DFT results

TlNaKPO<sub>4</sub> in P2<sub>1</sub>/m, No. 11 by r2SCAN meta-GGA -> volumetric mass density 4.83 g cm⁻³, ΔE vs. competing phases 5 meV atom⁻¹, energy of cohesion 4.49 eV/atom
ZnPtGe in P4<sub>2</sub>/mmc, No. 131 by GGA-PBEsol -> volumetric mass density 10.79 g cm⁻³, DOS(E<sub>F</sub>) 0.40 per eV per atom
Bi3SbTe2Se4 in R3m by r2SCAN+rVV10 -> volumetric mass density 7.21 g cm⁻³, ΔE vs. competing phases 47 meV atom⁻¹, energy of cohesion 2.93 eV/atom
BiSiF<sub>6</sub> in C2/m, No. 12 by r2SCAN+rVV10 -> volumetric mass density 5.48 g cm⁻³, energy of cohesion 4.54 eV/atom
RbGeF<sub>3</sub> in R3m, No. 160 by r2SCAN meta-GGA -> volumetric mass density 3.03 g cm⁻³, energy of cohesion 4.04 eV/atom
KLi2ThP2 in P-3m1 by r2SCAN+rVV10 -> volumetric mass density 3.57 g cm⁻³, ΔE vs. competing phases 72 meV atom⁻¹, energy of cohesion 3.88 eV/atom, DOS(E<sub>F</sub>) 0.31 per eV per atom
WNb<sub>5</sub> in P2/m, No. 10 by r2SCAN meta-GGA -> volumetric mass density 10.22 g cm⁻³, ΔE vs. competing phases 5 meV atom⁻¹, energy of cohesion 6.70 eV/atom, DOS(E<sub>F</sub>) 1.18 per eV per atom
ZnMgGeSe<sub>4</sub> in I-4, No. 82 by r2SCAN+rVV10 -> volumetric mass density 4.45 g cm⁻³, ΔE vs. competing phases 36 meV atom⁻¹, energy of cohesion 3.38 eV/atom
ZnRuLu<sub>2</sub> in Fm-3m, No. 225 by r2SCAN+rVV10 -> volumetric mass density 11.30 g cm⁻³, ΔE vs. competing phases 50 meV atom⁻¹, energy of cohesion 4.83 eV/atom, DOS(E<sub>F</sub>) 0.53 per eV per atom
InYTe<sub>3</sub> in R3m, No. 160 by optB86b-vdW -> volumetric mass density 5.45 g cm⁻³, ΔE vs. competing phases 29 meV atom⁻¹
AlNb<sub>2</sub>Sc in Fm-3m, No. 225 by r2SCAN+rVV10 -> volumetric mass density 5.79 g cm⁻³, ΔE vs. competing phases 375 meV atom⁻¹, energy of cohesion 5.27 eV/atom, DOS(E<sub>F</sub>) 1.17 per eV per atom
GaScHgI<sub>6</sub> in P312, No. 149 by r2SCAN+rVV10 -> volumetric mass density 5.25 g cm⁻³, ΔE vs. competing phases 123 meV atom⁻¹, energy of cohesion 2.61 eV/atom
KCaBO3 in C2/m by r2SCAN meta-GGA -> volumetric mass density 2.85 g cm⁻³, ΔE vs. competing phases -12 meV atom⁻¹, energy of cohesion 5.71 eV/atom
LiBF4 in I-4 by r2SCAN meta-GGA -> volumetric mass density 1.77 g cm⁻³, ΔE vs. competing phases 14 meV atom⁻¹, energy of cohesion 5.04 eV/atom [experiment: LiBF4 (orthorhombic): density 1.967 g/cm³]
FeB-type HfB in Pnma, No. 62 by r2SCAN+rVV10 -> volumetric mass density 12.25 g cm⁻³, ΔE vs. competing phases 11 meV atom⁻¹, energy of cohesion 7.30 eV/atom, DOS(E<sub>F</sub>) 0.37 per eV per atom [experiment: density 12.19 g/cm³ (orthorhombic)]
TaSn<sub>2</sub>YO<sub>6</sub> in Fm-3m, No. 225 by r2SCAN meta-GGA -> volumetric mass density 6.89 g cm⁻³, ΔE vs. competing phases 372 meV atom⁻¹, energy of cohesion 5.89 eV/atom
InSbTe2 in P4/mmm by r2SCAN meta-GGA -> volumetric mass density 6.60 g cm⁻³, energy of cohesion 2.57 eV/atom, DOS(E<sub>F</sub>) 0.344 per eV per atom
SnTl<sub>2</sub>Cl<sub>4</sub>F<sub>2</sub> in C2/m, No. 12 by r2SCAN+rVV10 -> volumetric mass density 5.38 g cm⁻³, ΔE vs. competing phases 20 meV atom⁻¹, energy of cohesion 3.37 eV/atom
IrZrGe in P-62m, No. 189 by r2SCAN meta-GGA -> volumetric mass density 11.43 g cm⁻³, ΔE vs. competing phases 50 meV atom⁻¹, energy of cohesion 6.48 eV/atom, DOS(E<sub>F</sub>) 0.12 per eV per atom
Zn<sub>2</sub>CuCa<sub>2</sub>P<sub>3</sub> in P6<sub>3</sub>/mmc, No. 194 by r2SCAN meta-GGA -> volumetric mass density 4.07 g cm⁻³, ΔE vs. competing phases -1 meV atom⁻¹, energy of cohesion 3.55 eV/atom
BeIrSi in F-43m, No. 216 by GGA-PBEsol -> volumetric mass density 9.22 g cm⁻³, DOS(E<sub>F</sub>) 0.39 per eV per atom
MnCoNi<sub>2</sub>O<sub>6</sub> in R3, No. 146 by r2SCAN+U -> volumetric mass density 5.82 g cm⁻³, ΔE vs. competing phases 38 meV atom⁻¹
GaLuCsF<sub>7</sub> in P4mm, No. 99 by r2SCAN meta-GGA -> volumetric mass density 4.73 g cm⁻³, ΔE vs. competing phases 112 meV atom⁻¹, energy of cohesion 4.86 eV/atom
cubic Na<sub>3</sub>SbSe<sub>4</sub> by r2SCAN meta-GGA -> volumetric mass density 3.99 g cm⁻³, ΔE vs. competing phases -5 meV atom⁻¹, energy of cohesion 2.87 eV/atom